First-principles data

Ga5AlSb6 (space group Pmm2), In substituting for Ga (site 2 of 3), 1 in 10
functional: DFT (LDA)
substitution energy: 0.2 eV

ScAg2Sb (space group P4/mmm), Hf substituting for Sc, 1 in 8
functional: DFT-r2SCAN
substitution energy: 1.1 eV

alpha-GaN, nickel-for-gallium substitution, site fraction 1/18
functional: DFT (LDA)
remark: doubtful: it includes the strain energy of another functional's geometry
substitution energy: 3.6 eV

La2Pd4InAl3 (space group C222), Cd substituting for Al (5-fold site), 1 in 9
functional: SevenNet-0 (machine-learned potential)
remark: doubtful
substitution energy: 1.0 eV